| Crystal | Space group | Case | Functional | Result | lab value |
|---|---|---|---|---|---|
| V₆MnGa | P4/mmm | - | r2SCAN | largest atomic moment 1.82 μB; magnetisation 0.15 T; size of the spin polarisation at Fermi level 40 %; lead of parallel spins over the best other order 9 meV per magnetic atom | - |
| Tl₂Nb₃Cl₉ | C2/m | - | r²SCAN+rVV10 | magnetic moment 0.00 μB per atom | - |
| YGa₄ | Imma | - | r2SCAN | magnetic moment 0.00 μB per atom | - |
| magnesia | - | wavelength: 355, thickness: 2000, diameter: 80, bias: 5, gap: G0W0, bands: semilocal | AMSET (on r²SCAN's bands) | mobility of electrons in the photodiode 234.4 cm²/(V s); mobility of holes in the photodiode 15.4 cm²/(V s) | - |
| Zr₂AlN MAX phase | - | - | r2SCAN | phonon-limited resistivity at 300 K 24.6 μΩ cm | - |
| vanadia | Pmmn | - | HSE06 | electronic permittivity 3.97; lowest optical vibration at Γ 55 cm⁻¹; highest vibration at Γ, with the longitudinal shift 1174 cm⁻¹; largest principal Born charge of V 6.28 e; largest principal refractive index 2.16 | electronic permittivity 4 |
| CaPdBN | P4/nmm | - | r2SCAN | magnetic moment 0.00 μB per atom | - |
| Ac2Ga2Te | R-3m | (10-11) surface | r²SCAN+D4 | surface energy 1.17 J/m² | - |
| ZnSb2O4 | P42/mbc | - | G0W0 with spin-orbit coupling | calculated band gap 4.34 eV | - |
| Ba3CeTe7 | Imm2 | - | r²SCAN+rVV10 | magnetic moment 0.00 μB per atom | - |
| Y₂HgO₄ | C2/m | - | r²SCANh | electronic permittivity 4.17; lowest optical vibration at Γ 58 cm⁻¹; highest vibration at Γ, with the longitudinal shift 736 cm⁻¹ | - |
| K4GeSe4 | Pnma | - | r²SCAN+rVV10 | lowest optical vibration at Γ -7 cm⁻¹; highest vibration at Γ, with the longitudinal shift 290 cm⁻¹; polar coupling factor 1/ε∞ − 1/ε0 0.1293 | - |
| K₂CdSnO₄ | C2 | - | r2SCAN | volume 17.8 Å³ per atom | - |
| HfB₂O₅ | P2₁/c | - | r2SCAN | lattice thermal conductivity in its best direction at 300 K by the Boltzmann equation in r2SCAN 15.22 W/(m K) | - |
| Cd₆RhO₈ | Fm3̄m | - | r2SCAN | volume 13.4 Å³ per atom | - |
| In₃GaBi₄ | P4̄3m | - | r²SCAN+rVV10, from the Fermi surface | mean plasma frequency 3.45 eV | - |
| YAl₃N₄ | Cm | - | r2SCAN | electronic permittivity by r2SCAN 5.02 | - |
| LaY2Ge4 | Immm | - | r2SCAN | volume 23.2 Å³ per atom | - |
| SrPdPb(100) surface | Pnma | - | r2SCAN | work function 2.50 eV | - |
| Mg₃MoN₄ | Pmn2₁ | - | HSE06 with spin-orbit coupling where it matters, at 300 K | density-of-states mass of the holes in HSE06 3.90 mₑ | - |
| aluminium monosulfide | R3m | - | r²SCAN with the gap of HSE06, with independent particles | highest principal long-wave refractive index 2.44; energy of the single oscillator that stands for its dispersion 5.7 eV | - |
| Rb2CuTaTe4 | Fddd | (001) surface | r2SCAN | ionization energy 4.30 eV | - |
| PtSbTe | P2₁3 | compare: mixture | RPBE against the same mixture relaxed again | energy in RPBE above the mixture of its competing phases 53 meV per atom | - |
| GaHf₃N₂ | P6₃/mmc | - | a learned potential, at 300 K with vibrations, on a structure that the potential relaxed and DFT didn't | volume at 300 K with vibrations by a learned potential 14.19 Å³ per atom | - |